Computed values

tetragonal Be2SeTe (No. 122), (110) slab, 9.5-Å-thick slab; WC (remark: doubtful: it includes the strain energy of another functional's geometry); surface energy per unit area 0.72 J m⁻²
YPd2Ge2 (I4/mmm), (100) surface, 4.2 Å film; r²SCAN+SOC; surface energy per unit area 1.30 J m⁻²
tetragonal In2PSb (No. 122), (110) slab, 8.8-Å-thick slab; r²SCAN+D3(BJ); surface energy per unit area 0.66 J m⁻²
hexagonal Mg3Pd (No. 194), (11-20) slab, 4.6-Å-thick slab; DFT-PBEsol; surface energy per unit area 0.84 J m⁻²
Zr2Ru3PdSi3 (Amm2), (110) surface, 5.3 Å film; HSE12 (remark: doubtful: it includes the strain energy of another functional's geometry); surface energy per unit area 2.23 J m⁻²
orthorhombic AgCu2Al (No. 59), (100) slab, 6.4-Å-thick slab; PET-OMat-S (machine-learned potential); surface energy per unit area 1.14 J m⁻²
tetragonal Zr3Se (No. 82), (110) slab, 7.8-Å-thick slab; DFT-r2SCAN; surface energy per unit area 1.47 J m⁻²
Zr2Co2Sn (Cmmm), (110) surface, 11.2 Å film; DFT-r2SCAN; surface energy per unit area 1.89 J m⁻²
monoclinic RbCrI3 (No. 12), (100) slab, 13.6-Å-thick slab; DFT-HSE06 (remark: doubtful: the cell's symmetry or starting geometry may have kept it from a lower structure); surface energy per unit area 0.11 J m⁻²
tetragonal Ni2CuIn (No. 139), (100) slab, 5.8-Å-thick slab; DFT-PBEsol; surface energy per unit area 1.70 J m⁻²
TiGe2 (P6222), (11-20) surface, 10.6 Å film; rVV10 (remark: doubtful: it includes the strain energy of another functional's geometry); surface energy per unit area 1.49 J m⁻²
tetragonal Ti2VC3 (No. 139), (100) slab, 6.0-Å-thick slab; DFT-PBEsol; surface energy per unit area 3.70 J m⁻²